Simulation summary

Ga3AlN4 (space group Pmc21) by MACE-MPA-0 (machine-learned potential) => volume per atom 11.4 Å³ per atom